According to r2SCAN, the (010) surface of Ni2PtB [Pnma] (remark: on (010), with the saddle 0.07 eV below the gas) has a DFT-r2SCAN reaction barrier for H2O dissociation starting from the free molecule and clean surface of 0.00 eV.
According to r2SCAN, a (112)-oriented surface of PdZn3 [I4/mmm] has an E_surf of 1.1 J/m².
At the r2SCAN+rVV10 level, a (11-20)-oriented surface of Fe3Al2Ge [P-3m1] (non-spin-polarized) shows a workfunction of 4.8 eV.
According to the study of adsorption in BEEF-vdW (on RPBE's structures), the (110) surface of ZrTiMo [I4mm] (slab: large) has a BEEF-vdW error estimate for E_ads(H) of 0.05 eV.
At the r2SCAN level, a (100)-oriented surface of ScZr4N4 [I4/m] shows a workfunction of 2.7 eV.
According to r2SCAN, Nb2Te [P4/nmm] has an atomic volume of 22 Å³ per atom.
At the RPBE level, a (113)-oriented surface of LaCu5Si3 [Cmcm] shows an adsorption energy of atomic hydrogen at the GGA-RPBE level of -0.387 eV.
At the r2SCAN level, Ba3BiN [P63/mmc] shows an atomic volume of 34 Å³ per atom.
At the r2SCAN level, the (110) surface of Ti2Al [I4/mcm] shows a workfunction of 2.8 eV.
According to HSE06, Pb5Zr2Ti3O15 [Pmm2] has an E_form of -2.4 eV/atom.
At the r2SCAN level, Pr3Cu2Al3 [Cmcm] shows a compression modulus of 59 GPa.
At the HSE06 level, In6TeO12 [R-3] shows an E_form of -1.5 eV/atom.
According to HSE06+D3, CaPb23O24 [Amm2] has an E_form of -1.1 eV/atom.
According to r2SCAN+rVV10, a (021)-oriented surface of SmBiO4 [C2/c] (remark: 4f levels left out) has an electron affinity (semilocal DFT) of 5.27 eV and an E_vac − E_VBM (semilocal DFT) of 6.50 eV.
At the r2SCAN+U level, Fe13O15 [P-1] shows a compression modulus of 154 GPa.
At the r2SCAN level, La2S3 [Pnma] shows an average electron effective mass of 0.51 m_e.